Computed values

an extra Mo atom in borophosphosilicate glass with three B and two P to 14 Si, charge 0, mean over cells' lowest sites by r2SCAN+rVV10 on r2SCAN geometries (remark: not checked against measurements; the glass is a bond-switching model) → solution energy relative to bulk Mo 2.72 eV, solution energy (atomic Mo reference) -3.26 eV
hydroxylated β-Ga2O3(010) with a terminal-OH coverage of 5.8 per nm² and a bridging-OH coverage of 5.8 per nm², reaction OH* + H2O2 → OOH* + H2O (surface group's replacement), periodic surface cell, 1.37 nm² by r2SCAN+rVV10 → d_Ga-O (new bond, final state) 1.90 angstrom
HfC in Fm-3m, vacancy-mediated Zn diffusion, on the C sublattice, in a pair with one C vacancy by optB86b-vdW on r2SCAN geometries (remark: not checked against measurements) → vacancy–solute binding energy, positive for attraction 0.11 eV
OsAl in Pm-3m, Ir on Os's site, rich limits set by the pure elements or spontaneous vacancies, ignoring other compounds by optB86b-vdW on r2SCAN geometries (remark: not checked against measurements) → defect formation energy of dissolved Ir, Os-rich chemical potentials, bulk Ir reference -1.24 eV, defect formation energy of dissolved Ir, Al-rich chemical potentials, bulk Ir reference -1.97 eV
Ag in Fm-3m, free-standing 2.29 nm diameter [110] nanowire, periodic cell of 69 atoms, current parallel to the wire, at 300 K by DFT (r2SCAN) (remark: not checked against measurements) → G_ball 45.0 G₀, specific ballistic conductance Gb/A 0.847 ×10¹⁵ S/m², bulk-normalized ballistic conductance per area 0.934, CRTA conductivity divided by the bulk value at identical τ 0.834
Ta5N6 in P6_3/mcm, La-on-Ta substitution, most favorable crystallographically distinct site by RPBE on r2SCAN geometries (remark: not checked against measurements) → solution energy of La relative to bulk La and bulk Ta 1.33 eV
HfSiO4 (amorphous), reaction Si-O + HCl → Si-Cl + H-O of one molecule with one Si-O bond, 2 typical bonds, averaged by r2SCAN+rVV10 (remark: barely checked against measurements; a learned potential made the glass; probably about 0.2 eV too low, to judge by coupled cluster on molecules; the search is unsure in glasses with a metal; many such bonds gave no path; the molecule may have easier ways to react; at some sites the attacked bond doesn't fully break; at some sites it includes the molecule's move from another atom, where it may react more easily) → E_act with respect to the molecule's most favorable state next to the bond 1.30 eV
cubic Y2O3 in Ia-3, Ni on Y's site, charge 0, spin 1/2, on the Y site with 6 O at a mean 2.28 Å, about Ci symmetry, nucleus: Ni with 4 O at 2.00 Å, part of the defect and with the most spin by hybrid DFT (HSE06) (remark: transition-metal guests' couplings missed their lab check; the orbital term is left out, and may be large) → dipolar hyperfine parameter T for ⁶¹Ni (A∥ = A_iso + 2T) -58.1 MHz
a-Ga-Zn-O (cation ratio Ga:Zn = 2:1), Ga atom (with a share of the trapped electrons; neighbours O at 1.87, 1.95 and 2.01 Å; nearest metal Zn at 2.49 Å; 1.68 Å from the defect) at an O vacancy (charge 0; the missing O was bonded to 2 Ga and 1 Zn; nearest metals Zn at 1.6 Å, Ga at 1.7 Å, Ga at 2.4 Å, Ga at 3.1 Å and Ga at 3.2 Å) by r2SCAN ΔSCF (remark: not checked against measurements; a learned potential made the glass) → Ga 2p core-level shift (CLS) from the mean Ga binding energy in the pristine film -0.58 eV
Ru(acac)2(CO)2 adsorbed on Ru(10-15) precovered with 1.2 acac per nm², 1.69 nm² cell, acac: acetylacetonate by r2SCAN+rVV10//rev-vdW-DF2 (remark: the same calculation in rev-vdW-DF2 missed its lab check on clean surfaces; an adsorbed state may be short-lived; it binds differently on the clean surface) → shift in adsorption energy vs. the clean surface (positive if weaker) 0.41 eV
clean Si-Co-Si trilayer-terminated CoSi2(111), O atom (in C4CoO4; bonded to C; O-C 1.18 Å) of reacted Co2(CO)8 (split into 2 × C4CoO4 (on Co and Si)), coverage 0.91 × 10¹⁴ cm⁻² by PBEsol ΔSCF on r2SCAN+rVV10 geometries (remark: not checked against measurements; other products may be lower) → ΔEB(O 1s) + Φ(adsorbate-free surface), relative to the average over 6 O bonded to C in gaseous Co2(CO)8 -3.73 eV
a-AlOF, ligand transfer F* + HBr → Br* + HF, which hands Br to a top Al atom (originally bonded to 4 F and 2 O), 1.39 nm^2 surface supercell by transition-state theory on HSE06-D3(BJ)//r2SCAN+rVV10 (remark: r2SCAN+rVV10 missed its lab check on barriers; a higher saddle may lie on the way; one site of one small amorphous model; the barrier may be largely the molecule's release from another site; the starting site has a lower form) → log10 r (r in s⁻¹ per free site) from the gas phase at 1 Torr, 150 °C -1.1, log10 r (r in s⁻¹ per free site) from the gas phase at 1 Torr, 250 °C -0.5, log10 r (r in s⁻¹ per free site) from the gas phase at 1 Torr, 350 °C -0.1, lg(k/s⁻¹) at 150 °C, reactant already adsorbed 2.7, lg(k/s⁻¹) at 250 °C, reactant already adsorbed 4.5, lg(k/s⁻¹) at 350 °C, reactant already adsorbed 5.7